DFT-r2SCAN run on Sr3Mn2P2F4 in #139 finished: calculated direct band gap = 1.39 eV
DFT-PBE run on Ba3Gd2Sc2O9 (barium gadolinium scandium oxide) in #146 finished: calculated direct band gap = 3.19 eV
r2SCAN+U run on CoFeO(AsO4) in C2/c finished: calculated direct band gap = 1.96 eV
DFT-PBE run on CaMg2Sb2 in P-3m1 finished: calculated direct band gap = 1.39 eV
DFT-HSE06 run on LaAcCl6 (lanthanum actinium chloride) in #2 finished: calculated direct band gap = 5.97 eV
DFT-HSE06 run on K2LiBi intermetallic in #191 finished: calculated direct band gap = 1.06 eV
DFT-HSE06 run on CsCo2O4 (cesium cobalt oxide) in #82 finished: calculated direct band gap = 2.92 eV, mass per unit volume = 3.86 g cm⁻³, energy above the convex hull of competing phases = 93 meV atom⁻¹
DFT-HSE06 run on Li2SnN2 in P-3m1 finished: calculated direct band gap = 3.51 eV
DFT-HSE06 run on KTl2AuO2 (potassium thallium gold oxide) in #58 finished: calculated direct band gap = 1.32 eV
r2SCAN+rVV10 run on Ca3YSb3 (calcium yttrium antimonide) in #161 finished: calculated direct band gap = 0.86 eV
DFT-HSE06 run on Ni2UO6 in P312 finished: calculated direct band gap = 1.50 eV
DFT-HSE06 run on Li7Si2O6(AsO4) in C2 finished: calculated direct band gap = 6.88 eV
DFT-HSE06 run on TiOSe in #166 finished: calculated direct band gap = 0.85 eV
DFT-r2SCAN run on YbLu2ScO6 in R3 finished: calculated direct band gap = 1.09 eV
DFT-HSE06 run on Li2WSiO6 in R3 finished: calculated direct band gap = 4.65 eV
r2SCAN+rVV10 run on Cs2NaBr3 (cesium sodium bromide) in #71 finished: calculated direct band gap = 4.30 eV
DFT-HSE06 run on barium dioxide in #194 finished: calculated direct band gap = 4.05 eV
DFT-HSE06 run on Cs4AsI in #141 finished: calculated direct band gap = 0.69 eV
r2SCAN+rVV10 run on KNbV2O8 in R-3m finished: calculated direct band gap = 2.80 eV
DFT-HSE06 run on K2MgZnF6 in P4/mmm finished: calculated direct band gap = 8.10 eV, mass per unit volume = 3.54 g cm⁻³, energy above the convex hull of competing phases = 1 meV atom⁻¹
DFT-HSE06 run on Na2Ni3S4 (sodium nickel sulfide) in #69 finished: calculated direct band gap = 1.97 eV
r2SCAN+rVV10 run on RbYSc2Se5 (rubidium yttrium scandium selenide) in #11 finished: calculated direct band gap = 1.39 eV
HSEsol run on Ag4PbSnTe4 (silver lead tin telluride) in #99 finished: calculated direct band gap = 0.63 eV, mass per unit volume = 8.12 g cm⁻³
DFT-HSE06 run on RbICl4 in #140 finished: calculated direct band gap = 3.33 eV